Within DFT (r2SCAN), CaMgCoSnS₄ (I4̄m2) is found to have a net spin moment of 0.00 μB per atom.

Sr₂VO₄F (I4₁/amd) was studied in DFT (r2SCAN), where its net spin moment equals 0.00 μB per atom.